We ran r2SCAN on monoclinic Ra2PrNbO6 (C2/m, #12) and found that its shortest Nb–O bond length is 2.01 Å, its shortest Pr–O bond length is 2.38 Å and its shortest Ra–O bond length is 2.88 Å.
When RbPbRhF6 (Imma) is calculated with r2SCAN, the shortest Rh–F bond length is 1.97 Å, the shortest Pb–F bond length is 2.40 Å and the shortest Rb–F bond length is 2.91 Å.
When YPt4In6 (I-42m) is calculated with r2SCAN, the shortest Pt–In bond length is 2.64 Å and the shortest Y–Pt bond length is 3.18 Å.
When monoclinic Ca2Yb(BO3)2 (C2/m, #12) is calculated with r2SCAN, the shortest B–O bond length is 1.36 Å, the shortest Yb–O bond length is 2.29 Å and the shortest Ca–O bond length is 2.43 Å.
When orthorhombic CrRhP (Pnma, #62) is calculated with r2SCAN, the shortest Rh–P bond length is 2.28 Å and the shortest Cr–P bond length is 2.54 Å.
We ran r2SCAN+U on β-Cu5O2(SeO3)2Cl2 and found that its shortest Se–O bond length is 1.69 Å, its shortest Cu–O bond length is 1.94 Å and its shortest Cu–Cl bond length is 2.27 Å.
When RbRhF4 (I4/mcm) is calculated with r2SCAN, the shortest Rh–F bond length is 1.97 Å and the shortest Rb–F bond length is 2.97 Å.
We ran r2SCAN on tetragonal HfTi3Pd12 (P4/mmm, #123) and found that its shortest Ti–Pd bond length is 2.74 Å, its first-neighbor distance r(Pd–Pd) is 2.75 Å and its shortest Hf–Pd bond length is 2.77 Å.
We ran r2SCAN+rVV10 on BaSCl (Immm) and found that its first-neighbor distance r(S–S) is 2.13 Å and its shortest Ba–Cl bond length is 3.12 Å.
We ran r2SCAN on BaPdAl3 (Cmcm) and found that its shortest Pd–Al bond length is 2.60 Å and its shortest Ba–Al bond length is 3.33 Å.
When cubic NbWMo2 (F-43m, #216) is calculated with r2SCAN, the shortest Nb–Mo bond length is 2.76 Å, the shortest Nb–W bond length is 2.76 Å and the shortest W–Mo bond length is 2.76 Å.
When tetragonal Ta3Nb4In (P4/mmm, #123) is calculated with r2SCAN, the shortest Ta–Nb bond length is 2.84 Å and the shortest Nb–In bond length is 2.92 Å.
When orthorhombic Nd2MoN4 (Fddd, #70) is calculated with r2SCAN, the shortest Mo–N bond length is 1.86 Å and the shortest Nd–N bond length is 2.44 Å.
When Ti4MoBi2 (I4/mcm) is calculated with r2SCAN, the first-neighbor distance r(Mo–Mo) is 2.56 Å, the shortest Ti–Mo bond length is 2.69 Å and the shortest Ti–Bi bond length is 2.92 Å.
When Cu3O2 (R-3m) is calculated with r2SCAN, the shortest Cu–O bond length is 1.81 Å.
When tetragonal Ca2Pt3CuGe4 (P-4m2, #115) is calculated with r2SCAN, the shortest Pt–Ge bond length is 2.47 Å, the shortest Cu–Ge bond length is 2.50 Å and the shortest Ca–Ge bond length is 3.26 Å.
When monoclinic Cu4Ag2Au5 (C2/m, #12) is calculated with r2SCAN, the shortest Cu–Au bond length is 2.65 Å, the first-neighbor distance r(Cu–Cu) is 2.68 Å and the shortest Cu–Ag bond length is 2.69 Å.
When orthorhombic Ca2SnO4 (Pccn, #56) is calculated with r2SCAN, the shortest Sn–O bond length is 2.03 Å and the shortest Ca–O bond length is 2.22 Å.
When monoclinic NaC6O2Br4 (P21/c, #14) is calculated with r2SCAN+rVV10, the shortest C–O bond length is 1.26 Å, the first-neighbor distance r(C–C) is 1.37 Å, the shortest C–Br bond length is 1.88 Å and the shortest Na–O bond length is 2.33 Å.
We ran r2SCAN on ScMg2Au (F-43m) and found that its shortest Mg–Au bond length is 2.92 Å, its first-neighbor distance r(Mg–Mg) is 2.92 Å and its shortest Sc–Mg bond length is 2.92 Å.
We ran r2SCAN+rVV10 on tetragonal Fr2AuI7 (I4/mmm, #139) and found that its shortest Au–I bond length is 2.67 Å, its first-neighbor distance r(I–I) is 2.91 Å and its shortest Fr–I bond length is 4.32 Å.
When monoclinic Li2TlCrF6 (C2/c, #15) is calculated with r2SCAN+U, the shortest Li–F bond length is 1.82 Å, the shortest Cr–F bond length is 1.90 Å and the shortest Tl–F bond length is 2.63 Å.
We ran r2SCAN+rVV10 on orthorhombic CsHI (Immm, #71) and found that its first-neighbor distance r(H–H) is 0.75 Å, its shortest H–I bond length is 3.45 Å and its shortest Cs–H bond length is 3.61 Å.
When monoclinic Na2CoO3 (C2/m, #12) is calculated with r2SCAN+U, the shortest Co–O bond length is 1.86 Å and the shortest Na–O bond length is 2.20 Å.
We ran r2SCAN+rVV10 on monoclinic Ba3SbP (P21/c, #14) and found that its shortest Ba–P bond length is 3.12 Å and its shortest Ba–Sb bond length is 3.47 Å.
We ran r2SCAN+rVV10 on trigonal TlSbO3 (P-31c, #163) and found that its shortest Sb–O bond length is 2.00 Å and its shortest Tl–O bond length is 2.54 Å.
We ran r2SCAN on hexagonal ZrIrGa (P-62m, #189) and found that its shortest Ir–Ga bond length is 2.58 Å and its shortest Zr–Ir bond length is 2.80 Å.
When tetragonal Rb3MnBr5 (I4/mcm, #140) is calculated with r2SCAN+U+rVV10, the shortest Mn–Br bond length is 2.49 Å and the shortest Rb–Br bond length is 3.35 Å.
We ran r2SCAN+rVV10 on monoclinic C9H16BF4FeN5O3 (Cc, #9) and found that its shortest C–H bond length is 1.08 Å, its shortest O–N bond length is 1.14 Å, its shortest C–N bond length is 1.35 Å, its shortest B–F bond length is 1.40 Å and its shortest Fe–N bond length is 1.66 Å.
When monoclinic Pt5Ge (C2/m, #12) is calculated with r2SCAN, the shortest Pt–Ge bond length is 2.67 Å and the first-neighbor distance r(Pt–Pt) is 2.69 Å.
When BaCm2Si3O10 (P21/m) is calculated with r2SCAN, the shortest Si–O bond length is 1.61 Å, the shortest Cm–O bond length is 2.28 Å and the shortest Ba–O bond length is 2.68 Å.
When monoclinic ZrNbNiSi2 (C2/m, #12) is calculated with r2SCAN, the shortest Ni–Si bond length is 2.25 Å, the shortest Nb–Si bond length is 2.63 Å and the shortest Zr–Si bond length is 2.74 Å.